Calculated properties

When C4H10N8O6Sr [P-1] is calculated with r2SCAN+rVV10, the mean Bader basin volume (Sr) is 16.6 Å³, the mean Bader basin volume (C) is 6.5 Å³, the mean Bader basin volume (O) is 16.5 Å³, the mean Bader basin volume (N) is 12.7 Å³ and the mean Bader basin volume (H) is 2.6 Å³.
We ran DFT (r2SCAN) on CaLa2Pd4Ga2 [C2/m] and found that its mean Bader basin volume (Ca) is 15.1 Å³, its mean Bader basin volume (La) is 23.2 Å³, its mean Bader basin volume (Pd) is 24.1 Å³ and its mean Bader basin volume (Ga) is 20.1 Å³.
We ran DFT (r2SCAN) on La3RuSi2 [Pnma] and found that its mean Bader basin volume (La) is 24.9 Å³, its mean Bader basin volume (Ru) is 23.6 Å³ and its mean Bader basin volume (Si) is 28.9 Å³.
We ran DFT (r2SCAN) on La2Ni5Pt5 [Pmmm] and found that its mean Bader basin volume (La) is 19.6 Å³, its mean Bader basin volume (Ni) is 13.0 Å³ and its mean Bader basin volume (Pt) is 19.0 Å³.
We ran DFT (r2SCAN) on Fe4Rh [I4/mmm] and found that its mean Bader basin volume (Fe) is 11.5 Å³ and its mean Bader basin volume (Rh) is 16.2 Å³.
We ran r2SCAN+U+rVV10 on KCuCrCl6 [C2] and found that its mean Bader basin volume (K) is 21.5 Å³, its mean Bader basin volume (Cu) is 10.5 Å³, its mean Bader basin volume (Cr) is 9.1 Å³ and its mean Bader basin volume (Cl) is 29.8 Å³.
When RaGdFe2O5 [P4/mmm] is calculated with r2SCAN+U, the mean Bader basin volume (Ra) is 24.0 Å³, the mean Bader basin volume (Gd) is 13.9 Å³, the mean Bader basin volume (Fe) is 9.5 Å³ and the mean Bader basin volume (O) is 12.6 Å³.
We ran r2SCAN+U+rVV10 on FeAl2Br8 [C2/m] and found that its mean Bader basin volume (Fe) is 12.0 Å³, its mean Bader basin volume (Al) is 5.3 Å³ and its mean Bader basin volume (Br) is 38.3 Å³.
We ran DFT (r2SCAN) on La3Rh2Cu2Si4 [Immm] and found that its mean Bader basin volume (La) is 21.1 Å³, its mean Bader basin volume (Rh) is 23.6 Å³, its mean Bader basin volume (Cu) is 14.8 Å³ and its mean Bader basin volume (Si) is 18.9 Å³.
When CrCo5 [Amm2] is calculated with DFT (r2SCAN), the mean Bader basin volume (Cr) is 10.0 Å³ and the mean Bader basin volume (Co) is 11.0 Å³.
We ran DFT (r2SCAN) on Eu2MgVO6 [C2/m] and found that its mean Bader basin volume (Eu) is 15.4 Å³, its mean Bader basin volume (Mg) is 4.3 Å³, its mean Bader basin volume (V) is 6.0 Å³ and its mean Bader basin volume (O) is 12.1 Å³.
When La2NiPt3In2 [P3m1] is calculated with DFT (r2SCAN), the mean Bader basin volume (La) is 21.4 Å³, the mean Bader basin volume (Ni) is 16.5 Å³, the mean Bader basin volume (Pt) is 25.0 Å³ and the mean Bader basin volume (In) is 20.0 Å³.
We ran DFT (r2SCAN) on MnCr2Se3S [Cm] and found that its mean Bader basin volume (Mn) is 11.9 Å³, its mean Bader basin volume (Cr) is 10.4 Å³, its mean Bader basin volume (Se) is 27.1 Å³ and its mean Bader basin volume (S) is 25.0 Å³.
We ran r2SCAN+rVV10 on BiClF2 [Cmcm] and found that its mean Bader basin volume (Bi) is 16.3 Å³, its mean Bader basin volume (Cl) is 26.1 Å³ and its mean Bader basin volume (F) is 12.7 Å³.
We ran DFT (r2SCAN) on TiTaMn2 [P4/mmm] and found that its mean Bader basin volume (Ti) is 9.7 Å³, its mean Bader basin volume (Ta) is 15.2 Å³ and its mean Bader basin volume (Mn) is 14.9 Å³.
We ran DFT (r2SCAN) on SrMg6In4 [P-6m2] and found that its mean Bader basin volume (Sr) is 23.7 Å³, its mean Bader basin volume (Mg) is 9.2 Å³ and its mean Bader basin volume (In) is 50.0 Å³.
We ran DFT (r2SCAN) on RbAl3P6O20 [C2221] and found that its mean Bader basin volume (Rb) is 27.5 Å³, its mean Bader basin volume (Al) is 3.3 Å³, its mean Bader basin volume (P) is 2.8 Å³ and its mean Bader basin volume (O) is 16.3 Å³.
We ran DFT (r2SCAN) on Rh4Ga3Sn [I4/mmm] and found that its mean Bader basin volume (Rh) is 16.6 Å³, its mean Bader basin volume (Ga) is 11.3 Å³ and its mean Bader basin volume (Sn) is 14.8 Å³.
We ran DFT (r2SCAN) on Gd4IrIn [F-43m] and found that its mean Bader basin volume (Gd) is 23.7 Å³, its mean Bader basin volume (Ir) is 33.9 Å³ and its mean Bader basin volume (In) is 34.6 Å³.
We ran DFT (r2SCAN) on beryllium diphosphide (BeP2) [C2/c] and found that its mean Bader basin volume (Be) is 2.2 Å³ and its mean Bader basin volume (P) is 22.6 Å³.
We ran DFT (r2SCAN) on Ag5Au4Zn [P-1] and found that its mean Bader basin volume (Ag) is 16.1 Å³, its mean Bader basin volume (Au) is 19.3 Å³ and its mean Bader basin volume (Zn) is 12.6 Å³.
We ran DFT (r2SCAN) on Ra3SrCa2Mo2O12 [P-4m2] and found that its mean Bader basin volume (Ra) is 25.3 Å³, its mean Bader basin volume (Sr) is 18.3 Å³, its mean Bader basin volume (Ca) is 10.8 Å³, its mean Bader basin volume (Mo) is 8.3 Å³ and its mean Bader basin volume (O) is 13.9 Å³.
We ran DFT (r2SCAN) on GaSnO2 [R-3m] and found that its mean Bader basin volume (Ga) is 7.4 Å³, its mean Bader basin volume (Sn) is 20.7 Å³ and its mean Bader basin volume (O) is 12.5 Å³.
When TlPbInCl6 [P312] is calculated with r2SCAN+rVV10, the mean Bader basin volume (Tl) is 33.1 Å³, the mean Bader basin volume (Pb) is 24.8 Å³, the mean Bader basin volume (In) is 13.6 Å³ and the mean Bader basin volume (Cl) is 33.7 Å³.